Calculations on V2(PO4)3 in R-3, No. 148 with r2SCAN+U yield an E_f of -2.4 eV/atom.

With r2SCAN+rVV10, we obtain for V3O7 (trivanadium heptoxide) in Cc, No. 9 an atomic volume of 10 Å³ per atom.

Calculations on Sr3Mg4ON4 in R-3m, No. 166 with r²SCAN yield an ε_elec from r2SCAN of 4.94.

Calculations on FeReO5 in Cc, No. 9 with r2SCAN+U+rVV10 yield a largest atomic magnetic moment of 3.63 μ_B, a net magnetization of 0.00 T and an energy of the lowest non-ferromagnetic order relative to the ferromagnetic state of -268.1 meV per magnetic atom.

Calculations on Ba3Mo2O9 in R-3c, No. 167 with r2SCAN+U yield an E_f of -2.7 eV/atom.

With r²SCAN, we obtain for Ge2SeS in Pmc21 an atomic volume of 23 Å³ per atom.

Calculations on the (100) surface of rock-salt ScSb in Fm-3m (slab: large) with the study of adsorption in HSE06+D4 (starting from r2SCAN's structures) yield an O adsorption energy (HSE06+D4) of -0.15 eV.

With r²SCAN, we obtain for RbKBa5Nb8O26 in Imm2, No. 44 an atomic volume of 15 Å³ per atom.

Calculations on CsRb5Mg5Br2Cl14 in Cmc2_1, No. 36 with r2SCAN+rVV10 yield an atomic volume of 27 Å³ per atom.

With the study of a defect (r2SCAN+rVV10, against HSE06's band edges), we obtain for Cd_{In} in chalcopyrite lithium thioindate in I-42d, No. 122 an E_form (mid-gap Fermi level, growth conditions favoring the defect) of 0.46 eV.

With GGA-PBEsol, we obtain for the (0001) surface of LiPt5Cu3 in P-3m1 a WF of 5.8 eV.

With r²SCAN, we obtain for the (110) surface of Ac2Mo3O12 in C2/c (remark: perhaps lowered by a distortion) an E_surf of 0.5 J m-2.

Calculations on the (311) face of FeNiB in Fmmm, No. 69 with RPBE yield a ΔE_H (RPBE) of -0.42 eV, a RPBE adsorption energy of OH of -0.29 eV and a ΔE_H* − ΔE_OH* from RPBE of -0.13 eV.

With r2SCAN+rVV10, we obtain for the (110) face of Ba2BiInS5 in Cmc2_1, No. 36 an E_surf of 0.7 J m-2.

Calculations on wurtzite gallium nitride with DD-RSH-CAM with spin-orbit coupling yield a theoretical energy band gap of 3.6 eV. Experiment gives GaN (P63mc) a band gap of 3.44 eV (direct).

Calculations on the (11-1) surface of Lu2NiGe6 in C2/m (no spin) with r2SCAN+rVV10 yield an E_surf of 1.4 J m-2.

Calculations on K6Nb5V5O28 in Cm, No. 8 with HSE yield a theoretical energy band gap of 3.9 eV.

With r2SCAN+rVV10, we obtain for CsK2TaSe4 in Ama2, No. 40 an atomic volume of 36 Å³ per atom.

Calculations on Mg3In2Cl8 in P63mc with r2SCAN+rVV10 yield a mass per unit volume of 2.77 g/cm³, an energy above the convex hull of competing phases of 44 meV atom⁻¹ and an E_coh of 3.45 eV/atom.

With r²SCAN, we obtain for CsLuO2 in P6_3/mmc, No. 194 an E_f of -2.9 eV/atom.

Calculations on Ga8Ge in Fmmm with r²SCAN yield an atomic volume of 18 Å³ per atom.

Calculations on CaCdIn4Se4S4 in F-43m with r²SCAN yield an ε_elec from r2SCAN of 6.51.

With r2SCAN+rVV10, we obtain for the (102) face of Er2RhSi3 in Fmmm, No. 69 an E_surf of 1.6 J m-2.

With r²SCAN, we obtain for PbHg6As2S2F6 in P3m1, No. 156 a mass per unit volume of 6.55 g/cm³, an energy above the convex hull of competing phases of 148 meV atom⁻¹ and an E_coh of 2.40 eV/atom.

With r²SCAN, we obtain for CoSbS3 in R-3, No. 148 a magnetic moment per atom of 0.0 μB per atom.

With HSE, we obtain for Sr2Bi3O6 in Amm2 a magnetic moment per atom of 0.0 μB per atom.

With DD-r2SCANH with spin-orbit coupling, we obtain for TaO(AsO4) in P41212 an Eg^dir − Eg (DD-r2SCANH) of 0.00 eV.

Calculations on CsTb5S8 in C2/m with r2SCAN+rVV10 yield a bulk modulus K of 44 GPa.

Calculations on the (112) surface of VAl2Ge in I4/mmm with r²SCAN yield a WF of 4.4 eV.

Calculations on Ni2Pd3 in C2/c with r²SCAN yield an E_f of 0.0 eV/atom.

Calculations on Nb4C5 in P4/mmm, No. 123 with r²SCAN yield a mass per unit volume of 7.17 g/cm³, an energy above the convex hull of competing phases of 347 meV atom⁻¹, an E_coh of 7.30 eV/atom and a N(EF) of 0.31 per eV per atom.

With RPA on RPBE's orbitals, for r2SCAN+rVV10's lowest face, we obtain for KTaN2 in R-3m, No. 166 a surface energy in the random phase approximation of 0.70 J m-2.